DFT results

We ran GGA-PBEsol on Sr4TeS3 (Pm-3m) and found that its formation energy is -2.01 eV per atom. When a Ca-for-Sr substitution (Ca_Sr) (12-fold site) in n = 2 Ruddlesden–Popper Sr3Ti2O7 (1 out of 6) is calculated with GGA-PBEsol (remark: doubtful: it includes the strain energy of another functional's geometry), the substitution energy is 0.45 eV. When the (010) surface plane of Nb2O5 (niobium pentoxide) (No. 59) (12.9 Å thin film) is calculated with PW91 (remark: doubtful: it includes the strain energy of another functional's geometry), the surface energy is 0.63 J/m². When S substituting for Se (3-fold site) in As5SbSe2Te7 (P3m1) (1 in 6) is calculated with HSEsol, the calculated gap between filled and empty levels is 0.181 eV. When the (100) surface plane of Ge (germanium) (No. 139) (slab thickness 10.3 Å, H-passivated) is calculated with LDA, the ionization potential is 4.61 eV. When a neutral O vacancy (V_O) (4-fold site) in LaBi2FeO6 (No. 146) (30-atom supercell, referenced to the pure elements) is calculated with r²SCAN (remark: doubtful: it includes the strain energy of another functional's geometry), the formation energy is 3.84 eV. We ran PET-MAD-S 1.6 (machine-learned potential) on a (101)-oriented Ni2TlS2 surface (No. 139) (10.7 Å thin film) and found that its surface energy is 0.44 J/m². When Cu substituting for Cd in NaCdSb (Pnma) (1 in 8) is calculated with r2SCAN+rVV10, the substitution energy is 0.83 eV. We ran rev-vdW-DF2 on a (11-20)-oriented CaTlScN2 surface (No. 160) (6.8 Å thin film) and found that its electron affinity is 2.69 eV. We ran rev-vdW-DF2 on a sheet of Ge4S2SeTe (Pm) (1 layer) and found that its formation energy is -0.18 eV per atom. When a (100)-oriented RbNaLi2O2 surface (No. 31) (5.2 Å thin film) is calculated with GGA-PBEsol, the electron affinity is 1.30 eV. We ran GGA-PBE on the (001) surface plane of Mo (molybdenum) (No. 229) (7.9 Å thin film) and found that its density of states within about 0.2 eV of the Fermi level is 1.431 states/eV per atom. We ran PET-OMat-S+D3(BJ) (machine-learned potential) on a neutral B interstitial in B20 CoSi (P213) (32-atom cell, Co-rich) and found that its formation energy is 3.06 eV. When a neutral Si vacancy (V_Si) in Pd6GeSi2 (No. 157) (simulation box of 27 atoms) is calculated with GGA-PBEsol, the density of states within about 0.4 eV of the Fermi level is 0.349 states/eV per atom. When Sr3Si6N2O12 (P-3) is calculated with r²SCAN, the hole mass (harmonic mean over directions) is 2.156 m_e. When As substituting for Se (next to 1 Mg and 3 Zn) in MgZnSe2 (P3m1) (under -0.8% of biaxial strain in the (0001) plane, 1 in 18) is calculated with r²SCAN (remark: doubtful: it includes the strain energy of another functional's geometry), the substitution energy is 2.54 eV. When a (001)-oriented Cu2GaAlO4 surface (No. 58) (5.8 Å thin film) is calculated with HSEsol, the electron affinity is 3.23 eV. We ran EAM (force field) on FeCoPdNi (No. 6) (remark: doubtful: it relaxed to a cell whose proportions differ from the given one's by over 8%) and found that its elastic Debye temperature is 313.1 K. We ran GGA-PBE on a Zn-for-Au substitution (Zn_Au) in PdAu (No. 166) (1 out of 16) (remark: doubtful: it includes the strain energy of another functional's geometry) and found that its substitution energy is -1.31 eV. When a (001)-oriented CaMgH4 surface (No. 11) (12.0 Å thin film) is calculated with GGA-PBE, the ionization potential is 4.93 eV. We ran LDA on a Br-for-Te substitution (Br_Te) in a sheet of MoSTe (1 out of 12) (remark: doubtful) and found that its work function is 4.92 eV. When a sheet of rhombohedral Bi2Se3 (R-3m) (1 layer) is calculated with LDA, the ionization potential is 6.13 eV. When a neutral Zr vacancy (3-fold site) in Hf2Zr2N3 (R3m) (under -0.8% of biaxial strain in the (0001) plane (on the ordered crystal's own axes), 28-atom cell) is calculated with GGA-PBE (remark: doubtful), the density of states within about 0.4 eV of the Fermi level is 0.417 states/eV per atom. When a neutral Zr vacancy (V_Zr) (8-fold site) in Zr3GeO8 (No. 121) (simulation box of 24 atoms) is calculated with GGA-PBE, the largest spin moment on one atom is 0.349 μB.